Computed values

We ran r2SCAN+U on Cr3Ta8O24 (space group Pmm2, #25) and found that its heat of formation is -2.97 eV per atom.
When the Mössbauer hyperfine parameters of 197Au in L21 HoAu2In is calculated with r2SCAN, the quadrupole splitting (QS) at the Au site is 0.00 mm/s.
When VMo2S4 (space group C2/m, #12) is calculated with r2SCAN, the C44 is 86.6 GPa, the C55 is 68.8 GPa, the C66 is 69.2 GPa, the C15 is -25.6 GPa, the C25 is 4.6 GPa and the C35 is 1.6 GPa.
When LaMnAl4 (space group Cmcm, #63) is calculated with r2SCAN, the heat of formation is -0.33 eV per atom.